When Pd2MnIn (space group Fm-3m) is calculated with r2SCAN, the volume is 16.2 Å^3/atom.
We ran r2SCAN on hcp Li (space group P63/mmc) and found that its density is 0.55 g/cm3, its ΔE vs. competing phases is -1 meV atom⁻¹, its crystal binding energy relative to isolated atoms is 1.58 eV atom⁻¹ and its total density of states (TDOS) at E_F is 0.46 per eV per atom. In the lab, it shows a density of 0.544 g/cm³ (hcp, 78 K, X-ray diffraction). In the lab, Li (Im-3m) shows a cohesive energy of 1.651 eV per atom.
When Ga4Sb3As (space group I-42m) is calculated with r²SCAN+rVV10, the lowest optical phonon frequency at Γ is 61 cm^-1, the frequency of the highest optical mode at the Γ point (LO–TO splitting included) is 255 cm^-1 and the average frequency of the IR-active modes is 238 cm^-1.
We ran r²SCAN+rVV10 on BaO3 (space group Aea2) and found that its maximum acousto-optic figure of merit M_2 for longitudinal waves is 5.94 10⁻¹⁵ s³/kg, its highest value of the Brillouin figure n⁷p²/(ρv) is 172.9 10⁻⁹ m² s/kg, its mean refractive index change per unit pressure is 8.67 10⁻³ per GPa and its maximum stress-optic coefficient is 8.16 per TPa.
We ran r2SCAN on PtGaGe (space group Pnma) and found that its width of the photon-energy interval showing hyperbolic behaviour is 0.00 eV, its CIELAB chroma is 3, its lightness L* is 83, its redness (a*) is 1, its CIELAB yellow-blue coordinate b* is 3 and its smallest principal plasma frequency ħω_p is 4.43 eV.
We ran r2SCAN on ZnAlON (space group Pmc2_1) and found that its calculated smallest direct band-gap energy E_g,dir is 2.91 eV.
When Sb16Se21S3 (space group P-1) is calculated with HSE06+D3, the calculated smallest direct band-gap energy E_g,dir is 1.42 eV, the calculated band gap with SOC is 1.31 eV, the density is 6.07 g/cm3 and the ΔE vs. competing phases is 1 meV atom⁻¹.
When Ti2InC MAX phase is calculated with r2SCAN, the phonon-limited resistivity at room temperature along the most conductive direction (r2SCAN) is 8.65 micro-ohm cm.
When CuCdGaS3 (space group Cc) is calculated with r²SCAN+rVV10, the ΔH_f is -0.72 eV atom⁻¹.
We ran r²SCAN+rVV10 on Ag2CuAsTe4 (space group I-4) and found that its ΔH_f is 0.00 eV atom⁻¹.
We ran r2SCAN on NpPd8 (space group I4/mmm) and found that its density is 12.52 g/cm3, its ΔE vs. competing phases is -24 meV atom⁻¹, its crystal binding energy relative to isolated atoms is 4.51 eV atom⁻¹ and its total density of states (TDOS) at E_F is 0.62 per eV per atom.
When Mn3TeO6 (space group R-3) is calculated with HSE06, on the structure from r²SCAN+U, the optical dielectric constant is 3.76.